Simulation summary

Crystal; Space group; System; Functional; Remark; CBM effective mass [mₑ]
Sr5Ta2Nb2O15; P-3m1; -; vdW-DF; -; 0.75
MoO3-II; P21/m, #11; atomically thin sheet, 1L; r2SCAN+rVV10; -; 0.66
GaTe; R3m; -; rSCAN; -; 0.26
Ga1 In1 S1 Se1; R3m, #160; -; PBE+D3(BJ); -; 0.12
Bi1 Sb1 Se2 Te1; R-3m, #166; atomically thin sheet, 1L; PBE+D3(BJ); -; 0.10
Ag3 Bi2 In1 O6; C2/m, #12; -; GGA-PBE; -; 0.50
Pt1 Se4 Sn1; -; atomically thin sheet; GGA-PBE; -; 0.46
In1 N6 Sc5; C2/m, #12; -; GGA-PBE; -; 0.33
Pb5SSe2Te2; R3m; -; r²SCAN; doubtful; 0.15
Br1 F1 Na2; P4/mmm, #123; -; GGA-PBE; -; 0.42
Ge2Bi2Te5; Cm; -; GGA-PBEsol; doubtful: the gap is so narrow that the bands may be inverted; 0.14
Hg2 S4 Se1 Zn3; R3m, #160; -; r²SCAN; -; 0.11